DFT results

Crystal, Symmetry, Case, Method, Remark, Result
Pd6Al5(001) surface, No. 71, 19.3 Å film, DFT-PBEsol, -, density of electronic states g(E) within roughly 0.2 eV on either side of the Fermi level 0.389 states/eV per atom
V4AuAsN2(11-20) surface, No. 187, 6.0 Å film, DFT-HSE06, -, density of electronic states g(E) within roughly 0.2 eV on either side of the Fermi level 0.375 states/eV per atom
BaPdGeSi2(100) surface, No. 107, 8.8 Å film, rev-vdW-DF2, doubtful, density of electronic states g(E) within roughly 0.2 eV on either side of the Fermi level 0.385 states/eV per atom
Au2SnBi2, P21/m, "(010) surface, 4.3 Å film", DFT-r2SCAN, -, density of electronic states g(E) within roughly 0.2 eV on either side of the Fermi level 0.254 states/eV per atom
BaFeP(100) surface, No. 129, 9.5 Å film, DFT-HSE06, -, density of electronic states g(E) within roughly 0.2 eV on either side of the Fermi level 0.557 states/eV per atom
UAsS, P4/nmm, "(100) surface, 7.6 Å film", DFT-r2SCAN, -, density of electronic states g(E) within roughly 0.2 eV on either side of the Fermi level 0.698 states/eV per atom; spin polarisation near the Fermi level 46.45 %; maximum site-projected spin moment 2.387 μB
Fe2Pt5Ni3, No. 123, -, HISS, -, density of electronic states g(E) within roughly 0.2 eV on either side of the Fermi level 0.304 states/eV per atom; spin polarisation near the Fermi level -34.11 %; maximum site-projected spin moment 3.467 μB
Ir3Zn2Ga(010) surface, No. 65, 12.7 Å film, OFR2, -, density of electronic states g(E) within roughly 0.2 eV on either side of the Fermi level 0.707 states/eV per atom
HfMnIr2, No. 225, -, DFT-HSE06, -, density of electronic states g(E) within roughly 0.2 eV on either side of the Fermi level 0.123 states/eV per atom; spin polarisation near the Fermi level 93.49 %; maximum site-projected spin moment 4.352 μB
Sc2HfIn3, No. 123, -, r2SCAN+D3(BJ)-ATM, -, density of electronic states g(E) within roughly 0.2 eV on either side of the Fermi level 0.859 states/eV per atom
Fe2CoB2(101) surface, No. 127, 3.8 Å film, DFT-PBEsol, -, density of electronic states g(E) within roughly 0.2 eV on either side of the Fermi level 0.853 states/eV per atom; spin polarisation near the Fermi level -29.48 %; maximum site-projected spin moment 2.179 μB
Mg4PdZn2, -, "(0001) film, about 7 Å thick (on the ordered crystal's own axes), with In for the outermost Mg", DFT-PBEsol, doubtful, density of electronic states g(E) within roughly 0.2 eV on either side of the Fermi level 0.485 states/eV per atom
Nb7Rh6, R-3m, "(10-11) surface, 8.9 Å film", r2SCAN+SOC, -, density of electronic states g(E) within roughly 0.2 eV on either side of the Fermi level 1.110 states/eV per atom
Mg3Pd3Ga2, Cmcm, "(110) surface, 7.7 Å film", DFT-r2SCAN, -, density of electronic states g(E) within roughly 0.2 eV on either side of the Fermi level 0.393 states/eV per atom
YRu2(10-10) surface, No. 194, 9.0 Å film, r2SCAN+SOC, -, density of electronic states g(E) within roughly 0.2 eV on either side of the Fermi level 1.215 states/eV per atom
MgHf2Ir3, No. 123, -, WC, doubtful, density of electronic states g(E) within roughly 0.2 eV on either side of the Fermi level 0.442 states/eV per atom